| formula | space group | functional | result |
|---|---|---|---|
| GaAlN2 | R3m | DFT (r2SCAN) | lattice constant a 3.135 Å; lattice constant c 30.73 Å; density 4.749 g/cm³; mean distance to the nearest neighbour 1.907 Å; shortest distance from N to its first shell of neighbours 1.883 Å; longest distance from N to its first shell of neighbours 1.958 Å |
| tetragonal ZnAgAu2 | P4mm, No. 99 | AM05 | volume 16 Å³ per atom |
| cubic NiFe4Cr | F-43m, No. 216 | HSEsol | volume 13 Å³ per atom |
| AgCuSb2 | Amm2 | PET-OMat-S (machine-learned potential) | shear modulus (Hill average) 14.74 GPa; Young's modulus (Hill average) 40.66 GPa; Poisson's ratio (Hill average) 0.379; longitudinal speed of sound in a polycrystal 3.259 km/s; transverse speed of sound in a polycrystal 1.437 km/s; elastic Debye temperature 167.1 K |